Simulation summary

| Formula | System | Functional | Remark | Result |
|---|---|---|---|---|
| BaSnO$_{3}$ perovskite | (001) film at -2% biaxial strain, space group I4/mcm, pseudocubic axes a ≤ b, single domain at 0 K and fixed strain | r²SCAN+rVV10 with PBEsol's Born charges and ε∞ | not checked against measurements | large-signal ε$_{r}$ (E ⊥ film plane, ±1 MV/cm) 20.6; electric-field-induced polarisation normal to the film plane at 1 MV/cm 1.74 μC/cm²; electrostatic energy density stored at 1 MV/cm along the film normal 0.87 J/cm³ |
| a-SiC:H (42 at.% H, Si$_{40}$C$_{44}$H$_{60}$) | one CH4 molecule | rev-vdW-DF2 on r²SCAN+rVV10 geometries | not checked against measurements; the glass is a bond-switching model | dissolution energy at the most favourable site (referenced to the free gas, negative for binding, 5-cell median) 0.15 eV |
| single gas-phase pair of neutral Fe and Ni atoms | lowest electronic state found, relative to the separate atoms | scalar-relativistic Hartree-Fock | not checked against measurements | interaction potential at an internuclear distance of 1.2 Å 33.18 eV; interaction potential at an internuclear distance of 1.3 Å 22.87 eV; interaction potential at an internuclear distance of 1.4 Å 15.94 eV; interaction potential at an internuclear distance of 1.5 Å 11.30 eV; interaction potential at an internuclear distance of 1.6 Å 8.277 eV; interaction potential at an internuclear distance of 1.8 Å 4.568 eV |
| gas-phase reaction Si(OCH3)3(CH2CH2CH3) + cyclo[OSiH2OSiH2OSiH2OSiH2] → Si(OCH3)2(CH2CH2CH3)(OSiH2OSiH2OSiH2OSiH2OCH3) | second reactant: a molecular model of a siloxane ring of four Si; surface modeled: silica | ωB97X-D3(BJ) | - | Si–O distance in the product (broken bond) 5.54 Å; Mayer bond index for the cleaved Si-O bond in the product 0.00; Si-O distance (shorter new bond in the product) 1.62 Å; Si-O Mayer bond order (shorter new bond in the product) 1.13; Si-O distance (longer new bond in the product) 1.64 Å; Si-O Mayer bond order (longer new bond in the product) 1.18 |
| AlMe2Cl adsorbed on hydroxylated bixbyite In2O3(111), with 3.4 bridging OH per nm² | coverage 0.56 per nm², intact | r²SCAN+rVV10 | not checked against measurements; counts from the monomer, though the vapour can be largely dimers; at best metastable, as a reacted form is lower in r2SCAN+rVV10 | ΔE$_{ads}$ (negative means binding) -2.72 eV |
| the aqueous cleavage of the Si-Si bond of SiH(OH)-SiH2 in the ring SiH(OH)(SiH2)4 (a cluster model of amorphous silicon) by F⁻ | 3 further explicit waters, etchant at 1 mol/L, associative path | PBE0-D3(BJ)/SMD//B3LYP-D4 | this method missed its lab check; the change with temperature is unreliable | log10(k$_{Eyring}$/s⁻¹) per bond at 80 °C with 1 mol/L etchant 4.7 |
| one Rh atom on free-standing monolayer 1T-PtSe2 with one Se vacancy in the upper face | where it lands from above | r²SCAN+rVV10 | - | Rh Bader charge 0.27 e; Hirshfeld moment on Rh 1.01 μB; total spin moment M$_{tot}$ 1 μB; shortest Rh-Pt distance 2.52 Å |
| gas-phase ion-pair formation e⁻ + IrCp(CO)(PH3) → IrCp(PH3)⁻ + CO⁺ + e⁻ | - | B2GP-PLYP-D3(BJ)//ωB97X-D3(BJ) | not checked against measurements | thermodynamic energy threshold E$_{thr}$ at 0 K 16.31 eV |
| clean (100) surface of TiN | reaction MoCl5 → MoCl4* + Cl* at a full inhibitor layer of trichloro(propyl)silane (bound by Si(nPr)Cl3 → SiC3H7Cl2* + Cl*; 1.7 per nm²), less one molecule per cell,, 1.78 nm² cell | optB88-vdW//r²SCAN+rVV10 | not checked against measurements; an unconfirmed saddle; its electronic state is in doubt | ΔE$_{TS}$ (vs. separated reactants) -4.38 eV; E$_{a}$ from the adsorbed state 0.91 eV; ΔE$_{TS}$ = E$_{TS}$(with inhibitor) − E$_{TS}$(without inhibitor), best site on each surface 0.69 eV |
| wurtzite AlN(0001) capacitor with W-terminated WN(0001) electrodes under short-circuit boundary conditions | 8 cation planes thick, NiAs-type WN strained to fit the film, abrupt single-domain model | LDA on r²SCAN+rVV10 geometries | the same calculation in r2SCAN+rVV10 missed its lab check; includes any change in the interface's bonding | ferroelectric modulation of the electron barrier height (polarisation away from minus towards the electrode) -0.71 eV |
| InGaZnO4 (R3m) with Ca on 25% of the Zn sites (3.1×10²¹ cm⁻³) | crystal with Ga and Zn in separate layers, periodic array of neutral dopants, at the undoped r2SCAN lattice, no spin-orbit coupling | HSE06 on r²SCAN geometries | not checked against measurements | scattering potential of the dopant for conduction electrons (product of cell volume and r.m.s. matrix element, wave vector change 1.12 Å⁻¹, 2.69 eV from the band edge) 28 eV Å³ |
| the gas-phase ion-pair formation e⁻ + Te(SH)2 → Te(SH)⁺ + SH⁻ + e⁻ | - | PBE0-D3(BJ)//ωB97X-D3(BJ) | not checked against measurements; a ground state's spin is unsure | thermodynamic energy threshold E$_{thr}$ at 0 K 8.52 eV |
| hydroxylated α-Al$_{2}$O$_{3}$(0001) with a bridging OH density of 15.3 nm⁻² | loss peak (mostly the O-H stretch of OH bonded to two Al; the lower in wavenumber of 2 such) in the infrared difference spectrum (after less before, reacting groups only, field normal to the surface, 20 cm-1 line width) of the step O-H* + SiMe3(NMe2) → O-SiMe3* + HNMe2, 1.4 nm² cell | r²SCAN+rVV10 | such values missed their lab check in r2SCAN+rVV10; the product may have lower forms | harmonic frequency 3806 cm^-1 |
| HfCl$_{4}$/Al(111), clean surface | coverage 0.91 per nm², intact | r²SCAN+rVV10 | some Bader basins are ill defined | net charge of the adsorbed species by Bader partitioning -0.89 e |
| Mo(CO)3 adsorbed on Mo(110) precovered with 11.4 O per nm² | 1.75 nm² cell | optB88-vdW//rev-vdW-DF2 | the same calculation in rev-vdW-DF2 missed its lab check on clean surfaces; the layer rearranges into a higher form than its reference, and a lower one may exist; the layer has a lower arrangement that the search missed | formation energy ΔE$_{f}$ with respect to solid molybdenum and gaseous CH$_{4}$, H$_{2}$O and H$_{2}$ 4.94 eV |
| gaseous WOS⁻ | quartet, anion of: oxosulfidotungsten | PBE0-D3(BJ)//ωB97X-D3(BJ) | the doublet is spin-contaminated, so the true gap may differ much | electronic energy difference E(doublet) − E(quartet) 0.23 eV |